First-principles data

| Compound | Case | Method | Remark | Result |
|---|---|---|---|---|
| bare TiN(100) surface | reaction [C2F3O2]* + Mo(CO)6 → [C2F3O2]Mo(CO)5* + CO at a full inhibitor layer of CF3COOH (bound by CF3COOH → C2O2F3* + ½ H2; 5.6 per nm²), less one molecule per cell,, 1.78 nm² periodic slab, gas held at 10 Pa | transition-state theory on rev-vdW-DF2//r2SCAN+rVV10 | not checked against measurements; from a constrained structure, not a true saddle; the final products' energy is unknown; with estimated vibrations | log10 of the net turnover frequency in s⁻¹ at 150 °C, neglecting competing reactions -57.9; log10 of the net turnover frequency in s⁻¹ at 250 °C, neglecting competing reactions -47.2; log10 of the net turnover frequency in s⁻¹ at 350 °C, neglecting competing reactions -39.9 |
| clean a-HfO$_{2}$ surface | tetrakis(tert-butoxo)hafnium adsorbed, slab cell with a surface area of 1.19 nm² | rev-vdW-DF2//r2SCAN+rVV10 | this method missed its lab check on desorption; crowded by its periodic images; one patch of a glass that a learned potential made | adsorption energy for molecular (undissociated) adsorption, negative if favourable -2.98 eV |
| amorphous SiO$_{2}$ surface with an OH density of 4.1 nm⁻² | reaction O-[C10H23Si]* + Ru(EtCp)2 → O-Ru(EtCp)* + [C10H23Si]EtCp (Ru(EtCp)2 = bis(ethylcyclopentadienyl)ruthenium) at a full inhibitor layer of (dimethylamino)dimethyl(octyl)silane (bound by SiMe2(nOct)(NMe2) + H* → SiC10H23* + C2H7N; 2.8 per nm²), 1.45 nm² periodic slab, gas held at 10 Pa | transition-state theory on HSE06-D3(BJ)//r2SCAN+rVV10 | not checked against measurements; a structure isn't fully relaxed; from a constrained structure, not a true saddle; one patch of a glass that a learned potential made; the slab has a lower form; with estimated vibrations | Arrhenius activation energy of the surface reaction starting from the adsorbed state at 250 °C 5.90 eV; base-10 logarithm of the unimolecular rate constant from the adsorbed state in s⁻¹ at 250 °C -45.8; log10 of the reactive sticking coefficient at 250 °C -54.7 |
| clean ruthenium (0001) surface | trihydrido(trimethylamine)aluminium adsorbed on a full inhibitor layer of (dimethylamino)trimethylsilane (bound by SiMe3(NMe2) → SiC5H14N* + ½ H2; 1.9 per nm²), slab cell with a surface area of 1.57 nm² | optB88-vdW//r2SCAN+rVV10 | not checked against measurements; it binds more strongly between the inhibitors | adsorption energy for molecular (undissociated) adsorption, negative if favourable -0.54 eV |
| amorphous MoO$_{3}$ with 4.1 OH/nm² (model of the native oxide on Mo) | reaction O-[C4H12NSi]* + MoCl5 → O-MoCl4* + [C4H12NSi]Cl at a full inhibitor layer of bis(dimethylamino)dimethylsilane (bound by SiMe2(NMe2)2 + H* → SiC4H12N* + C2H7N; 2.0 per nm²), less one molecule per cell,, slab cell with a surface area of 1.46 nm² | r2SCAN+rVV10 | an unconfirmed saddle; one patch of a glass that a learned potential made | d(Si–Cl) of the reacting pair at the TS 2.24 Å; d(Mo–O) of the reacting pair at the TS 1.90 Å; d(Si–O) of the reacting pair at the TS 1.95 Å; d(Mo–Cl) of the reacting pair at the TS 2.57 Å |
| Si$_{0.5}$Ge$_{0.5}$(100) with Si–Ge dimers each carrying OH on the Si and H on the Ge, the OH alternating sides along the row | inhibitor layer of butanethiol (bound by BuSH → C4H9S* + H*, opening a bond of the surface), slab cell with a surface area of 1.22 nm² | r2SCAN+rVV10 | this method missed its lab check on layers' densities and losses; one more molecule would fit; this layer may not form | saturation coverage θ$_{sat}$ (filled until no sites remain or further molecules gain over 0.5 eV less than the first) 1.6 molecules per nm² |
| clean copper (111) surface | reaction HfCp(OMe)3 → Hf(C5H5)(OMe)2* + OMe* (HfCp(OMe)3 = (cyclopentadienyl)trimethoxohafnium) at a full inhibitor layer of acetylacetone (enol) (bound by Hacac → C5H7O2* + ½ H2; 2.7 per nm²), less one molecule per cell,, 1.48 nm² periodic slab, gas held at 10 Pa | transition-state theory on rev-vdW-DF2//r2SCAN+rVV10 | not checked against measurements; a lower path may exist; the inhibitors move aside, over an unknown barrier; the product can fall back, so it assumes a further step that takes 1 s; with estimated vibrations | log10 of the net turnover frequency in s⁻¹ at 150 °C, neglecting competing reactions -19.0; log10 of the net turnover frequency in s⁻¹ at 250 °C, neglecting competing reactions -18.5; log10 of the net turnover frequency in s⁻¹ at 350 °C, neglecting competing reactions -18.1 |
| disordered RuO$_{2}$ layer on Ru(0001), with 3.8 OH per nm² (a model of ruthenium's native oxide) | bis(ethylcyclopentadienyl)ruthenium adsorbed on a full inhibitor layer of aniline (bound by aniline + OH* → C6H6N* + H2O; 3.8 per nm²), less one molecule per cell,, 1.57 nm² periodic slab, gas held at 10 Pa | transition-state theory on rev-vdW-DF2//r2SCAN+rVV10 | not checked against measurements; its electronic state is in doubt; one patch of a glass that a learned potential made; with estimated vibrations | log10 of the equilibrium fractional coverage by the intact molecule at 250 °C, ignoring reactions -4.4 |